Simulation summary

Interstitial Ti in 4H-silicon carbide (most stable configuration of each charge state) was studied in DD-r2SCAN (remark: not checked against measurements), where its relaxation volume in charge state +2 with the Fermi level at the valence band maximum equals 12.5 Å^3, its relaxation volume ΔV_rel of the +2 charge state, Fermi energy at the conduction band edge equals 13.4 Å^3, its linear strain dependence of the formation energy under in-plane biaxial tension on (001), defect charge +2, Fermi level pinned at the valence band edge equals -446 meV/% and its strain derivative of the defect formation energy under uniaxial tension along [100], charge state +2, Fermi level at the VBM equals -178 meV/%.

Within DFT-r2SCAN, interstitial B in monoclinic HfO2 [P21/c] (in its lowest form at each charge) (remark: not checked against measurements) is found to have a relaxation volume in charge state +1 with the Fermi level at the valence band maximum of 4.8 Å^3, a relaxation volume ΔV_rel of the +1 charge state, Fermi energy at the conduction band edge of 5.7 Å^3, a linear strain dependence of the formation energy under in-plane biaxial tension on (001), defect charge +1, Fermi level pinned at the valence band edge of -134 meV/% and a strain derivative of the defect formation energy under uniaxial tension along [100], charge state +1, Fermi level at the VBM of -53 meV/%.